Crystal & Case & Theory & Remark & Segregation energy from a substitutional site in bulk Cu (negative if bound) [eV] \\
\hline
Mg at the [001] Σ13 (320) symmetric tilt grain boundary in fcc Cu & substituting for Cu 1.7 Å from the boundary plane, one solute atom per 0.69 nm² & r²SCAN & this method missed its lab check & -0.40 \\